Calculated properties

An O atom (bonded to 4 Zn; 3.18 Å from the defect) at interstitial H (charge -1; as a hydroxyl; nearest metals Zn at 2.3 Å, Zn at 2.7 Å, Zn at 2.7 Å, Ga at 2.8 Å and In at 2.8 Å) in amorphous multicomponent oxide with In, Ga and Zn cations in a mole ratio of 1:1:4 was studied in HSE06 on r2SCAN geometries (remark: such values missed their lab check; a learned potential made the glass; metals trap two of the electrons, and in HSE06 such forms are almost never as stable as charge +1; includes a lasting rearrangement of the glass), where its C_Q(¹⁷O) equals -2.61 MHz.